[HSE] zinc-blende boron phosphide, gallium replacing boron, neutral: Ga–P distance to the 4 nearest P neighbors = 2.19 Å, Ga–P stretching force constant for the 4 nearest P neighbors = 14.0 eV/Å²